Simulation summary

With transition-state theory on optB88-vdW//r2SCAN+rVV10, we obtain for the reaction O-H* + MoO2Cl2 → O-MoO2Cl* + HCl on amino-functionalized HfO2(001) (monoclinic phase, μ-NH2 coverage 3.8/nm², μ-OH coverage 3.8/nm²) (at a gas pressure of 10 Pa, in a 1.06 nm² simulation cell) (remark: r2SCAN+rVV10 missed its lab check on sticking probabilities; a lower path may exist; the adsorbed product is no minimum; the products lie above the transition state; the saddle may be that of another motion; the slab has a lower form; with estimated vibrations) a log10 of the net turnover frequency in s⁻¹ at 150 °C, neglecting competing reactions of 1.4, a log10 of the net turnover frequency in s⁻¹ at 250 °C, neglecting competing reactions of 3.5, a log10 of the net turnover frequency in s⁻¹ at 350 °C, neglecting competing reactions of 3.8 and a log10 of the net turnover frequency in s⁻¹ at 450 °C, neglecting competing reactions of 3.3.
Calculations on Mo(CO)6 adsorbed on GaN(0001), with OH on three in four of the top Ga atoms and H2O on the rest (1.05 nm² cell) with r2SCAN+rVV10 (remark: the polar slab has an unscreened field; the slab has a lower form) yield a closest O···H contact, O of the molecule to H of the surface of 2.23 Å and a Bader charge of the adsorbate of -0.01 e.
With r2SCAN+rVV10, we obtain for the reaction MoF6 → MoF4* + F* + F* at a full inhibitor layer of butanal (bound by butanal → C4H7O* + ½ H2; 5.9 per nm²) on bare Mo(110) (1.54 nm² cell) (remark: the inhibitors move aside, over an unknown barrier) a net Bader charge of the reacting F atom at the TS of -0.73 e.
With transition-state theory on optB88-vdW//r2SCAN+rVV10, we obtain for trihydrido(trimethylamine)aluminium adsorbed on bare TiN(100) (1.16 nm² cell, gas at 10 Pa) (remark: not checked against measurements; its electronic state is in doubt) a log10(equilibrium coverage) of the molecularly adsorbed species at 250 °C, as a fraction of sites and with reactions neglected of 0.0.
Calculations on the reaction Ru(dmbd)(CO)3 → C9H9O3Ru* + H* (by C-H scission; Ru(dmbd)(CO)3 = tricarbonyl(2,3-dimethylbutadiene)ruthenium) on bare NiSi(010) slab cut from the Pnma cell with b as its shortest edge (1.13 nm² supercell) with RPBE//r2SCAN+rVV10 (remark: not checked against measurements; the slab has a lower form) yield a ΔE_rxn (separated reactants → adsorbed products, surface annealed) of 0.72 eV.
Calculations on H2 adsorbed on amorphous WO3 with 4.1 OH per nm² (a model of tungsten's native oxide), carrying the product of O-H* + RuCp2 → O-Ru(C5H5)* + CpH (1.46 nm² supercell) with transition-state theory on HSE06-D3(BJ)//r2SCAN+rVV10 (remark: not checked against measurements; one patch of a glass that a learned potential made; the precursor's own reaction is doubtful) yield an Arrhenius activation energy Ea,des for desorption of the intact molecule, T = 250 °C of 0.01 eV, a base-10 logarithm of the rate constant for desorption of the intact molecule in s⁻¹ at 150 °C of 11.9, a base-10 logarithm of the rate constant for desorption of the intact molecule in s⁻¹ at 250 °C of 12.0, a base-10 logarithm of the rate constant for desorption of the intact molecule in s⁻¹ at 350 °C of 12.0 and a base-10 logarithm of the rate constant for desorption of the intact molecule in s⁻¹ at 450 °C of 12.0.
With transition-state theory on r2SCAN+rVV10, we obtain for the reaction [C8H17O3P]H* + Ru(EtCp)2 → [C8H17O3P]Ru(EtCp)* + EtCpH (Ru(EtCp)2 = bis(ethylcyclopentadienyl)ruthenium) at a full inhibitor layer of octylphosphonic acid (bound by OctPO3H2 + NH2* → PC8H18O3* + NH3; 4.3 per nm²), less one molecule per cell, on a-Si3N4 with 4.3 NH2/nm² and 4.3 NH/nm² (at a gas pressure of 10 Pa, in a 1.16 nm² simulation cell) (remark: not checked against measurements; its edge-sharing tetrahedra may be unusually reactive; one patch of a glass that a learned potential made; the reference layer relaxed to a lower form; the separated products may be too high; the slab has a lower form; with estimated vibrations) an Arrhenius activation energy of the gaseous product's desorption step, 250 °C of 1.91 eV, a log₁₀ of the Arrhenius prefactor for desorption of the gaseous reaction product, in s⁻¹, at 250 °C of 18.6 and a lg(k_des/s⁻¹) for gaseous product desorption, T = 250 °C of 0.2.
Calculations on the reaction [C6H5O]* + MoO2Cl2 → Cl* + [C6H5O]MoO2Cl at a full inhibitor layer of phenol (bound by phenol + OH* → C6H5O* + H2O; 4.1 per nm²) on non-crystalline SiO2 with 4.1 surface OH groups per square nanometer (at a gas pressure of 10 Pa, in a 1.45 nm² simulation cell) with transition-state theory on HSE06-D3(BJ)//r2SCAN+rVV10 (remark: not checked against measurements; one patch of a glass that a learned potential made; the slab has a lower form; with estimated vibrations) yield a log10 of the net turnover frequency in s⁻¹ at 250 °C, neglecting competing reactions of -17.2, a log10 of the net turnover frequency in s⁻¹ at 400 °C, neglecting competing reactions of -13.4 and a log10 of the net turnover frequency in s⁻¹ at 550 °C, neglecting competing reactions of -11.0.
Calculations on the reaction O-[C3H9Si]* + MoO2Cl2 → O-MoO2Cl* + [C3H9Si]Cl at a full inhibitor layer of (dimethylamino)trimethylsilane (bound by SiMe3(NMe2) + H* → SiC3H9* + C2H7N; 2.3 per nm²) on hydroxylated rutile SnO2(110), with 4.7 terminal OH and 4.7 bridging OH per nm² (at a gas pressure of 10 Pa, in a 1.29 nm² simulation cell) with transition-state theory on optB88-vdW//r2SCAN+rVV10 (remark: not checked against measurements; an unconfirmed saddle; sensitive to the slab's thickness; with estimated vibrations) yield a log k (base 10, k in s⁻¹) for the surface reaction from the adsorbed state at 400 °C of -4.4.
Calculations on the reaction RuO4 → RuO3* + O* at a full inhibitor layer of 1-octanethiol (bound by OctSH → C8H17S* + ½ H2; 5.7 per nm²), less one molecule per cell, on bare ruthenium(0001) (at a gas pressure of 10 Pa, in a 1.57 nm² simulation cell) with transition-state theory on optB88-vdW//r2SCAN+rVV10 (remark: not checked against measurements; from a constrained structure, not a true saddle; its electronic state is in doubt; the reference layer relaxed to a lower form; with estimated vibrations) yield a lg(rf / s⁻¹) per site, reverse reaction excluded, T = 250 °C of 4.3.
Calculations on the initial uptake of bis(acetylacetonato)dioxomolybdenum with no inhibitor on bare cubic TaN(100), distorted versus amorphous Si3N4 with 4.3 NH2 and 4.3 NH per nm² (gas-phase precursor at a pressure of 10 Pa) with transition-state theory on rev-vdW-DF2//r2SCAN+rVV10 (no better than guessing on published processes) (remark: this method missed its lab check on sticking probabilities; first steps on ideal surfaces, not a film's selectivity; one patch of a glass that a learned potential made; the slab has a lower form; this approach missed its lab check on selectivity; uptake on Si3N4 may be too low; uptake on TaN(100) may be too high) yield a log₁₀ of the uptake selectivity ratio, TaN(100) over Si3N4, at 150 °C of 3.0, a log₁₀ of the uptake selectivity ratio, TaN(100) over Si3N4, at 250 °C of 3.8 and a log₁₀ of the uptake selectivity ratio, TaN(100) over Si3N4, at 350 °C of 4.2.
With transition-state theory on optB88-vdW//r2SCAN+rVV10, we obtain for the reaction MoO2Br* + H2 → MoHO2* + HBr on O-MoO2Br*-bearing amorphous MoO3 surface (4.1 OH per nm², representing native MoOx) formed by O-H* + MoO2Br2 → O-MoO2Br* + HBr (at a gas pressure of 10 Pa, in a 1.46 nm² simulation cell) (remark: not checked against measurements; one patch of a glass that a learned potential made; the precursor's own reaction is doubtful) a log10 of the net turnover frequency in s⁻¹ at 150 °C, neglecting competing reactions of -12.8, a log10 of the net turnover frequency in s⁻¹ at 250 °C, neglecting competing reactions of -9.9, a log10 of the net turnover frequency in s⁻¹ at 350 °C, neglecting competing reactions of -7.9 and a log10 of the net turnover frequency in s⁻¹ at 450 °C, neglecting competing reactions of -6.5.
With transition-state theory on rev-vdW-DF2//r2SCAN+rVV10, we obtain for the reaction O-H* + AsH3 → O-AsH2* + H2 (with that O pulled off the surface in the product's settled form, so that the unit has no bond to the surface) on non-crystalline Al2O3 with 7.2 surface OH groups per square nanometer (at a gas pressure of 10 Pa, in a 1.11 nm² simulation cell) (remark: this method missed its lab check on sticking probabilities; a lower path may exist; a product has no bond to the surface, and might desorb; includes a surface proton's move; one patch of a glass that a learned potential made; the slab has a lower form) a log10 of the net turnover frequency in s⁻¹ at 150 °C, neglecting competing reactions of -16.5, a log10 of the net turnover frequency in s⁻¹ at 250 °C, neglecting competing reactions of -13.3, a log10 of the net turnover frequency in s⁻¹ at 350 °C, neglecting competing reactions of -11.1 and a log10 of the net turnover frequency in s⁻¹ at 450 °C, neglecting competing reactions of -9.5.
Calculations on the reaction Ru(acac)3 → C15H20O6Ru* + H* (by C-H scission; Ru(acac)3 = tris(acetylacetonato)ruthenium) on bare tungsten(110) (at a gas pressure of 10 Pa, in a 1.48 nm² simulation cell) with transition-state theory on r2SCAN+rVV10 (remark: this method missed its lab check on sticking probabilities; a lower path may exist; crowded by its periodic images) yield a base-10 logarithm of the reverse rate coefficient in s⁻¹ at 250 °C of 2.2 and a log10 of the reactive sticking coefficient at 250 °C of 0.0.
Calculations on the reaction MoO2Cl2 → MoO2Cl* + Cl* at a full inhibitor layer of (dimethylamino)trimethylsilane (bound by SiMe3(NMe2) → SiC5H14N* + ½ H2; 1.9 per nm²), less one molecule per cell, on bare iridium(111) (at a gas pressure of 10 Pa, in a 1.59 nm² simulation cell) with transition-state theory on r2SCAN+rVV10 (remark: not checked against measurements; with estimated vibrations) yield an activation energy for reaction out of the adsorbed state from the Arrhenius equation at 400 °C of 0.03 eV, a log10(A / s⁻¹) for the reaction from the adsorbed state at 400 °C of 13.2, a log k (base 10, k in s⁻¹) for the surface reaction from the adsorbed state at 400 °C of 13.0, a base-10 logarithm of the reverse rate coefficient in s⁻¹ at 400 °C of 11.4 and a lg(rf / s⁻¹) per site, reverse reaction excluded, T = 400 °C of 4.2.
With HSE06-D3(BJ)//r2SCAN+rVV10, we obtain for the reaction O-H* + MoF6 → O-MoF5* + HF (with that O pulled off the surface in the product's settled form) on hydroxylated hexagonal La2O3(0001) (10.0 OH/nm²) (1.20 nm² supercell) (remark: r2SCAN+rVV10 missed its lab check on barriers; a higher saddle may lie on the way; an unconfirmed saddle; includes a surface proton's move; the slab has a lower form; the surface has many forms, and lower ones may exist) a surface reaction barrier starting from the adsorbed state of 1.89 eV.
With RPBE//r2SCAN+rVV10, we obtain for the reaction CoCp(CO)2 → Co(CO)2* + C5H5* (CoCp(CO)2 = dicarbonyl(cyclopentadienyl)cobalt) on bare cobalt(0001) (0.84 nm² supercell) (remark: r2SCAN+rVV10 missed its lab check on barriers; a higher saddle may lie on the way; a lower path may exist; a structure isn't fully relaxed; an unconfirmed saddle; other bonds change too) a surface reaction barrier starting from the adsorbed state of 0.77 eV, an apparent activation energy relative to the separated reactants of 0.21 eV and a largest barrier from any local minimum along the path of 0.03 eV.
Calculations on the reaction MoOCl4 → MoOCl3* + Cl* on Ge(100)-(2×1), with one H on each dimer atom (1.28 nm² cell, gas at 10 Pa) with transition-state theory on optB88-vdW//r2SCAN+rVV10 (remark: r2SCAN+rVV10 missed its lab check on sticking probabilities; an electron probably moves on adsorption; the product can fall back, so it assumes a further step that takes 1 s; the saddle may be that of another motion; with estimated vibrations) yield a log10 of the net turnover frequency in s⁻¹ at 150 °C, neglecting competing reactions of -10.9, a log10 of the net turnover frequency in s⁻¹ at 250 °C, neglecting competing reactions of -11.0, a log10 of the net turnover frequency in s⁻¹ at 350 °C, neglecting competing reactions of -11.3 and a log10 of the net turnover frequency in s⁻¹ at 450 °C, neglecting competing reactions of -11.5.
Calculations on the reaction Si-H* + Ru(tmm)(CO)3 → Si-Ru(CO)3(tmm·H)* (Ru(tmm)(CO)3 = tricarbonyl(trimethylenemethane)ruthenium) on hydrogen-terminated 4H-SiC(0001) surface with one H bonded to each topmost Si (at a gas pressure of 10 Pa, in a 0.98 nm² simulation cell) with transition-state theory on r2SCAN+rVV10 (remark: this method missed its lab check on sticking probabilities; on the hexagonally stacked one of this polytype's two terraces; the product can fall back, so it assumes a further step that takes 1 s; with estimated vibrations) yield a log10 of the net turnover frequency in s⁻¹ at 150 °C, neglecting competing reactions of -22.2, a log10 of the net turnover frequency in s⁻¹ at 250 °C, neglecting competing reactions of -18.0, a log10 of the net turnover frequency in s⁻¹ at 350 °C, neglecting competing reactions of -15.2 and a log10 of the net turnover frequency in s⁻¹ at 450 °C, neglecting competing reactions of -13.8.
Calculations on the reaction MoO2Cl2 → MoO2Cl* + Cl* at a full inhibitor layer of pyridine (bound by pyridine → C5H4N* + ½ H2; 4.2 per nm²), less one molecule per cell, on bare platinum(111) (at a gas pressure of 10 Pa, in a 1.67 nm² simulation cell) with transition-state theory on rev-vdW-DF2//r2SCAN+rVV10 (remark: not checked against measurements; the product can fall back, so it assumes a further step that takes 1 s; with estimated vibrations) yield a log10 of the net turnover frequency in s⁻¹ at 250 °C, neglecting competing reactions of -1.7, a log10 of the net turnover frequency in s⁻¹ at 400 °C, neglecting competing reactions of -4.3 and a log10 of the net turnover frequency in s⁻¹ at 550 °C, neglecting competing reactions of -5.8.
With rev-vdW-DF2//r2SCAN+rVV10, we obtain for the reaction Si(NCO)4 → Si(NCO)3* + NCO* at a full inhibitor layer of aniline (bound by aniline → C6H6N* + ½ H2; 5.4 per nm²), less one molecule per cell, on bare copper(111) (1.48 nm² supercell) (remark: not checked against measurements; a higher saddle may lie on the way; a surface atom is drawn up, over an unknown barrier; an unconfirmed saddle) an apparent activation energy relative to the separated reactants of 2.39 eV, a surface reaction barrier starting from the adsorbed state of 2.80 eV and a change in transition-state energy due to the inhibitor (inhibited − uninhibited, most favorable site on each) of 1.80 eV.
Calculations on the initial uptake of GeCl4 with no inhibitor on H:Si0.5Ge0.5(100)-2×1 (one H per dimer atom) vs a-SiO2 (4.1 OH nm⁻²) (gas-phase precursor at a pressure of 10 Pa) with transition-state theory on HSE06-D3(BJ)//r2SCAN+rVV10 (no better than guessing on published processes) (remark: r2SCAN+rVV10 missed its lab check on sticking probabilities; first steps on ideal surfaces, not a film's selectivity; one patch of a glass that a learned potential made; the limits are for a further step that takes 1 s or no time; the reference surface relaxed to a lower form; the slab has a lower form; this approach missed its lab check on selectivity; uptake on H-terminated SiGe may be too low; uptake on SiO2 may be too high) yield a lower bound on log₁₀ of the uptake rate on H-passivated SiGe relative to that on SiO2 (T = 400 °C) of -4.7, a lower bound on log₁₀ of the uptake rate on H-passivated SiGe relative to that on SiO2 (T = 500 °C) of -3.9, a lower bound on log₁₀ of the uptake rate on H-passivated SiGe relative to that on SiO2 (T = 600 °C) of -3.3, an upper limit of log10 S at 400 °C (S = uptake rate on H-terminated SiGe divided by that on SiO2) of -1.6, an upper limit of log10 S at 500 °C (S = uptake rate on H-terminated SiGe divided by that on SiO2) of -1.3 and an upper limit of log10 S at 600 °C (S = uptake rate on H-terminated SiGe divided by that on SiO2) of -1.0.
With transition-state theory on r2SCAN+rVV10 (no better than guessing on published processes), we obtain for the initial uptake of (tert-butylimido)tris(dimethylamido)tantalum with no inhibitor on bare Cu(111) versus methylated amorphous SiO2 (a model of SiOCH), with 2.8 Si-CH3 and 1.4 OH per nm² (gas-phase precursor at a pressure of 10 Pa) (remark: this method missed its lab check on sticking probabilities; first steps on ideal surfaces, not a film's selectivity; one patch of a glass that a learned potential made; the slab may have a lower form; this approach missed its lab check on selectivity; uptake on Cu(111) may be too high; uptake on SiOCH may be too high) a log10 of the Cu(111)/SiOCH uptake rate ratio at 150 °C of 0.0, a log10 of the Cu(111)/SiOCH uptake rate ratio at 250 °C of 0.0 and a log10 of the Cu(111)/SiOCH uptake rate ratio at 350 °C of -0.3.
With rev-vdW-DF2//r2SCAN+rVV10, we obtain for the reaction O-[C3H9Si]* + Hf(NMe2)4 → O-Hf(NMe2)3* + [C3H9Si]NMe2 (Hf(NMe2)4 = tetrakis(dimethylamido)hafnium) at a full inhibitor layer of (dimethylamino)trimethylsilane (bound by SiMe3(NMe2) + H* → SiC3H9* + C2H7N; 2.8 per nm²) on wz-CoO(0001) with 5.7 bridging OH nm⁻², as a model of the native oxide on cobalt (1.40 nm² supercell) (remark: not checked against measurements; other bonds change too; this method nearly closes the oxide's gap) a reaction energy between isolated reactants and isolated products of 0.32 eV.